reaction EtCpH* → (EtCp)* + H* on Ni/Si-terminated NiSi(111) precovered with 1.9 (EtCp) per nm², 1.54 nm² cell, EtCpH: 1-ethylcyclopentadiene
functional: optB88-vdW//rev-vdW-DF2
remark: not checked against measurements
reaction energy E_rxn, non-interacting separate adsorbates: -0.66 eV

a-Ga-Zn-O (cation ratio Ga:Zn = 1:5), Zn atom (bonded to 4 O and 1 H; to 5 O without the defect; 2.09 Å from the defect) at an O vacancy holding one H (charge +1; as H on metal; the missing O was bonded to 1 Ga and 3 Zn; nearest metals Zn at 1.7 Å, Zn at 2.1 Å, Zn at 2.2 Å, Ga at 3.0 Å and Zn at 3.4 Å)
functional: r²SCAN
remark: such values missed their lab check; a learned potential made the glass
nuclear quadrupole coupling constant C_Q of ⁶⁷Zn: 17.3 MHz
EFG asymmetry parameter η: 0.75